With r2SCAN+rVV10, we obtain for a trivalent silicon defect (neighbors: 2 Ge + 1 O) near the interface of Si-lattice-matched strained Si0.75Ge0.25(001) with a HfO2-on-SiO2 dielectric (0.4 Å into the Si0.75Ge0.25 from interface 4, the lower (001) face of Si0.75Ge0.25 against SiO2, total charge 0, reaction: Si• + HF → Si-F + H) (remark: one path at one site in one model; the released atom ends up bonded, not free; an end point may not be fully relaxed; not checked against measurements) a FS energy referenced to the separated reactants, neutral dangling bond and gas-phase HF of -2.14 eV.
With HISS, we obtain for a threefold-coordinated Si atom with one dangling bond and three O neighbours, near the interface between SiO2 and Si(001) (3.1 Å into the amorphous SiO2 from interface 1, total charge 0, reaction: Si• + HF → Si-F + H) (remark: one path at one site in one model; the products have a lower arrangement; not checked against measurements) a FS energy referenced to the separated reactants, neutral dangling bond and gas-phase HF of -1.20 eV.